DFT results

Compound; Space group; Functional; Enthalpy of formation [eV per atom]
Mg2LaPt; Cmcm; PET-MAD-S 1.6 (machine-learned potential); -0.77
CuTa; Pm-3m, no. 221; OFR2; 0.19